DFT results

rhombohedral SrCa₂P (space group R3̄m, rhombohedral) by r²SCAN+rVV10 → CIELAB lightness L* 57, colour parameter a* 7, CIE b* 3, CIELAB chroma C* 8
rhombohedral Mg₂SbSe (space group R3̄m, rhombohedral) by r2SCAN → CIELAB lightness L* 72, colour parameter a* 1, CIE b* 26, CIELAB chroma C* 26
Ni5Zn2Ge (space group I4/mmm) by r2SCAN → CIELAB lightness L* 81, colour parameter a* 1, CIE b* 9, CIELAB chroma C* 10
tetragonal Y₂MgAu₄Al₃ (space group P4̄m2, tetragonal) by r2SCAN → CIELAB lightness L* 80, colour parameter a* -2, CIE b* 14, CIELAB chroma C* 14
tetragonal BaCo₂GeP (space group I4mm, tetragonal) by r2SCAN → CIELAB lightness L* 70, colour parameter a* 5, CIE b* 9, CIELAB chroma C* 10
orthorhombic Au₃Ga (space group Imm2, orthorhombic) by r2SCAN → CIELAB lightness L* 86, colour parameter a* 1, CIE b* 8, CIELAB chroma C* 8
cubic YScCuAl (space group F4̄3m, cubic) by r2SCAN → CIELAB lightness L* 73, colour parameter a* 3, CIE b* 7, CIELAB chroma C* 8
cubic LiMg₂Ag (space group Fm3̄m, cubic) by r2SCAN → CIELAB lightness L* 73, colour parameter a* 45, CIE b* -13, CIELAB chroma C* 47
TiSbSe4 (space group C2/m) by r²SCAN+rVV10 → CIELAB lightness L* 63, colour parameter a* 3, CIE b* 1, CIELAB chroma C* 3
orthorhombic LaNi₂Al (space group Pmmn, orthorhombic) by r2SCAN → CIELAB lightness L* 79, colour parameter a* 3, CIE b* 3, CIELAB chroma C* 4
SrZn3In9 (space group C2/m) by r2SCAN → CIELAB lightness L* 93, colour parameter a* 0.00, CIE b* -1, CIELAB chroma C* 1
YScPtAu (space group P4mm) by r2SCAN → CIELAB lightness L* 71, colour parameter a* 2, CIE b* 23, CIELAB chroma C* 23
Sr2ZnGa3Ge4 (space group P-4m2) by r2SCAN → CIELAB lightness L* 80, colour parameter a* 2, CIE b* -3, CIELAB chroma C* 4
rhombohedral Zr₃TaS₈ (space group R3̄m, rhombohedral) by r²SCAN+rVV10 → CIELAB lightness L* 68, colour parameter a* -5, CIE b* -2, CIELAB chroma C* 5
rock salt silver(I) fluoride (space group Fm3̄m, cubic) by r2SCAN → CIELAB lightness L* 45, colour parameter a* 1, CIE b* 4, CIELAB chroma C* 4
tetragonal Rh₄Pd₂Sn₂B (space group I4/mmm, tetragonal) by r2SCAN → CIELAB lightness L* 82, colour parameter a* 2, CIE b* 2, CIELAB chroma C* 3